Simulation summary

## anatase (TiO2), Co replacing Ti (Co_Ti), charge +2, spin 3/2, about C1 symmetry, nucleus: Co with 6 O at 1.76 to 1.93 Å, part of the defect and with the most spin
r2SCAN on HSE06 geometries results
remark: transition-metal guests' couplings missed their lab check; a lower, rearranged state exists; the orbital term is left out, and may be large; in a test radical the isotropic part was over 25% off the all-electron value
A_iso(⁵⁹Co): -78.8 MHz
b(⁵⁹Co) (defined by A_∥ = a + 2b): -28.1 MHz